First-principles data

- RaSe4Y2 (No. 62): r²SCAN magnetic moment per atom 0.00 μB/atom
- MoO3 (R-3): r²SCAN+U magnetic moment per atom 0.00 μB/atom
- CoGa3Ni12 (No. 229): r²SCAN magnetic moment per atom 0.47 μB/atom
- CsSi3P2 (Cmc21): r²SCAN+rVV10 magnetic moment per atom 0.00 μB/atom
- Bi3Ge2O11Pt (No. 16): r²SCAN magnetic moment per atom 0.00 μB/atom
- BMn2 (No. 164): r²SCAN magnetic moment per atom 0.00 μB/atom
- Li17MnN6 (No. 25): r²SCAN (remark: the magnetic order is undecided) magnetic moment per atom 0.17 μB/atom
- HfO7V2 (No. 205): r²SCAN magnetic moment per atom 0.00 μB/atom
- SbSnTa3W13 (No. 107): r²SCAN magnetic moment per atom 0.00 μB/atom
- GaIr2Li2Zn3 (No. 224): r²SCAN magnetic moment per atom 0.00 μB/atom
- GdIn17S9Se8Sn (No. 156): r²SCAN+rVV10 (remark: the magnetic order is undecided) magnetic moment per atom 0.19 μB/atom
- Ba3PtS6Zr (No. 9): r²SCAN magnetic moment per atom 0.00 μB/atom
- LaMnO6Sb (No. 149): r²SCAN+U magnetic moment per atom 0.00 μB/atom
- Bi2SrTh (No. 166): r²SCAN+rVV10 magnetic moment per atom 0.00 μB/atom
- KCa2La2Fe2TiSbO12 (P-1): r²SCAN (remark: the magnetic order is undecided) magnetic moment per atom 0.24 μB/atom
- AlGaNi8 (No. 166): r²SCAN magnetic moment per atom 0.35 μB/atom